Computed values

Formula; Symmetry; Case; Method; Remark; c-axis component of the lattice thermal conductivity tensor at 300 K [W/m·K]
In4AlAsSb4; R3m; -; PBEsol; doubtful; 7.191
AlBN2; Pm; at 10 GPa; rev-vdW-DF2; doubtful: two programs disagree under rev-vdW-DF2; 129.1